CdSnS2 in P4mm by DFT (LDA) (remark: doubtful: it includes the strain energy of another functional's geometry) → formation energy from the elements -0.31 eV atom⁻¹
SnPtS4 in P3m1 by PBE+D3(BJ) → formation energy from the elements -0.48 eV atom⁻¹